{"formula": "LiH", "sg": "#194", "case": "temperature: 600, doping: 20", "xc": "r²SCAN", "complexity factor N_v*K* at an electron doping level of 10²⁰ cm⁻³ and T = 600 K": 3.4, "best-to-worst-axis S²σ ratio at 600 K, at the electron concentration that maximises the best-axis S²σ": 1.7, "p-type N_v*K* at 600 K and a carrier density of 10²⁰ cm⁻³": 5.4, "peak σS² along the most favourable axis relative to σS² along the least favourable axis at equal p-type doping (600 K)": 2.0}
{"formula": "As2Te2S", "sg": "R-3m", "case": "temperature: 600, doping: 20", "xc": "r²SCAN", "complexity factor N_v*K* at an electron doping level of 10²⁰ cm⁻³ and T = 600 K": 3.5, "best-to-worst-axis S²σ ratio at 600 K, at the electron concentration that maximises the best-axis S²σ": 1.1, "p-type N_v*K* at 600 K and a carrier density of 10²⁰ cm⁻³": 8.5, "peak σS² along the most favourable axis relative to σS² along the least favourable axis at equal p-type doping (600 K)": 2.2, "two-signed thermopower at 600 K [μV/K]": 0}
{"formula": "Ge2TeBr2", "sg": "#166", "case": "temperature: 600, doping: 20", "xc": "r²SCAN", "complexity factor N_v*K* at an electron doping level of 10²⁰ cm⁻³ and T = 600 K": 3.2, "best-to-worst-axis S²σ ratio at 600 K, at the electron concentration that maximises the best-axis S²σ": 3.0, "p-type N_v*K* at 600 K and a carrier density of 10²⁰ cm⁻³": 1.1, "peak σS² along the most favourable axis relative to σS² along the least favourable axis at equal p-type doping (600 K)": 1.3, "n-type S²σ along the optimal axis normalised to the polycrystalline value": 1.29}